Simulation summary

Calculations on the formation of adsorbed carbon and boron atoms from adsorbed BC on aluminum-terminated RuAl(100) with rev-vdW-DF2 (remark: not checked against measurements) yield a reaction energy for separately adsorbed reactants and products of 1.43 eV.
With HSE06 ΔSCF on r²SCAN geometries, we obtain for vanadium incorporated on the gallium sublattice in ZnGaInO$_{4}$ [#10] (Ga and Zn ordered in rows, charge +2, atom: Ga with 5 O at 1.87 to 2.09 Å, 3.3 Å from the defect) (remark: such values missed their lab check, which had only other elements) a change in gallium 2p binding energy from its perfect-crystal value of 0.82 eV.
Calculations on SiF$_{3}$N(CH$_{3}$)$_{2}$ surface species on a Mo$_{3}$Si(110) slab with silicon termination with r²SCAN+rVV10//rev-vdW-DF2 (remark: the same calculation in rev-vdW-DF2 missed its lab check on binding energies) yield a harmonic-oscillator adsorption free energy at 10 Pa, 200 °C of 0.63 eV, a harmonic-oscillator adsorption free energy at 10 Pa, 300 °C of 0.90 eV and a harmonic-oscillator adsorption free energy at 10 Pa, 400 °C of 1.16 eV.
With r²SCAN+rVV10, we obtain for SiH$_{4}$ on trimethylsilylated α-cristobalite SiO$_{2}$(101) (2.4 OSiMe3 and 2.4 OH per nm²) (molecular adsorption, coverage 0.61 nm⁻²) (remark: one of several forms of this termination) a Bader charge on the adsorbate (net, positive for electron loss) of 0.02 e and an adsorption-induced change in vacuum level, ΔE$_{vac}$ of 0.06 eV.
With HSE, we obtain for interstitial carbon in B3 AlP a shortest C–P separation, defect charge +2 of 1.62 angstrom, a shortest C–P separation, defect charge +1 of 1.65 angstrom, a shortest C–P separation, defect charge 0 of 1.70 angstrom, a shortest C–P separation, defect charge -1 of 1.77 angstrom and a shortest C–P separation, defect charge -2 of 1.86 angstrom.
With ωB97M-V//ωB97X-D3(BJ), we obtain for the gas-phase dissociation TaO(OMe)2⁻ → Ta(OMe)2 + O⁻ (remark: not checked against measurements; a ground state's spin is unsure) a dissociation energy (T = 0 K) of 7.08 eV.
Calculations on thermal AB-cycle ALD of CoSi$_{2}$ (A = CoCl$_{2}$, B = SiH$_{3}$N(CH$_{3}$)$_{2}$) on Si-terminated CoSi$_{2}$(111) (doses: 10 Pa for 2 s then 100 Pa for 10 s, with 5 s purges) with a mean-field microkinetic model on rev-vdW-DF2 (worse than guessing on published processes) (remark: this model missed its lab check; growth from the precursor alone may be false; some by-products' volatility is assumed; saturation is unsure, as dense layers rebuild the surface; unlimited, CVD-like growth from an endless supply of gas; the amount may depend on the film's assumed reach) yield a net Co gain per ALD cycle at a substrate temperature of 300 °C of 47 atoms/nm² and a net Si gain per ALD cycle at a substrate temperature of 300 °C of 94 atoms/nm².
With PBEsol + Kubo-Greenwood, we obtain for Mo lattice sites left vacant at random in AlMo$_{3}$ [#223] (Mo-site fraction 4%, overall site fraction 3.1/100, no phonons, direction-averaged) (remark: not checked against measurements) a ρ$_{0}$ of 134 μΩ cm and a ρ$_{res}$/c (c = defect concentration) of 43 μΩ cm per % of sites.
Calculations on B on Ga's site next to interstitial N in wurtzite GaN [P63mc] (charge +1, spin 1, about Cs symmetry, nucleus: Ga with 4 N at 1.90 to 1.96 Å, 2.74 Å from the atom with the most spin, mean of 2 alike) with PBEsol on HSE06 geometries (remark: the isotropic part lacks core polarization) yield an isotropic hf interaction constant a of ⁶⁹Ga of 72.3 MHz and a ⁶⁹Ga anisotropic hyperfine parameter b (A∥ = a + 2b) of 11.8 MHz.
With DFT-LDA, we obtain for perovskite SrTiO3 ((110) film clamped to the lattice of BaSnO3, space group Cc) (remark: not checked against measurements) a strain energy with respect to the stress-free structure of 353.4 meV per formula unit, an average biaxial stress (+ tensile, − compressive) of 13.8 GPa and a biaxial strain ε (ε > 0 for tension) of 6.00 %.
With HISS, we obtain for a-SiO$_{2}$/a-InGaZnO$_{4}$ interface with a nearby oxygen vacancy (1.3 Å into the amorphous InGaZnO4 from interface 1, total charge 0, reaction: the O vacancy + H2 → 2 H on its cations) (remark: one path at one site in one model; not checked against measurements) a ΔE$_{IS}$ vs. neutral site + H$_{2}$(g) of 0.74 eV, an apparent activation energy relative to the separated neutral site and gas-phase H$_{2}$ of 1.56 eV and an energy of the reaction-path end point relative to the neutral site and H$_{2}$ at infinite separation of 0.37 eV.
With r²SCAN, we obtain for the coincidence interface of Rh(111) with TiN(001) (lattices matched 16:11 by surface cells, in-plane rotation 4.3°, TiN lattice strained to fit by 2.4% and -0.8%) (remark: this method missed its lab check; an idealized interface) a work of adhesion per unit area of 2.17 J/m².
Calculations on tungsten incorporated on the boron sublattice in cubic BP (μ$_{i}$ = μ$_{i}$(pure element) for every species) with HSE (remark: a hybrid suits this metal reservoir poorly; not checked against measurements) yield a defect formation energy at mid-gap of 5.99 eV, an energetically most favorable charge state, Fermi level halfway between VBM and CBM of 0.00 e, a formation energy (charge +1, Fermi level at VBM) of 5.17 eV, a formation energy (charge 0, Fermi level at VBM) of 5.99 eV and a formation energy (charge -1, Fermi level at VBM) of 7.47 eV.
With r²SCAN on r²SCAN+rVV10 geometries, we obtain for an F atom (in F4S, which has no bond to the surface; bonded to S; one of 2 alike) of reacted SF6 (split into F4S (with no bond to the surface) and 2 × F (on Si)) on Si(100)-(2×1), with one OH and one H on each dimer, and every OH on the same side of the row (coverage 0.85 per nm²) (remark: other products may be lower) a Q$_{Bader}$ of F (ground state) of -0.66 e.
Calculations on CCHCHC(O)CHC on Ru(10$\bar{1}$5) with optB88-vdW//rev-vdW-DF2 (remark: the same calculation in rev-vdW-DF2 missed its lab check) yield a ΔE$_{f}$ (vs. CH$_{4}$(g), H$_{2}$O(g), H$_{2}$(g)) of 5.53 eV.
Calculations on the reaction GeCl4 → GeCl3* + Cl* on a-Al$_{2}$O$_{3}$ slab with 7.2 surface OH per nm² (1.11 nm² supercell) with ωB97M-V//r²SCAN+rVV10 (remark: r2SCAN+rVV10 missed its lab check on barriers; a lower path may exist; includes a surface proton's move; one patch of a glass that a learned potential made; the saddle may be that of another motion; the slab has a lower form) yield a barrier height measured from the adsorbed state of 0.93 eV.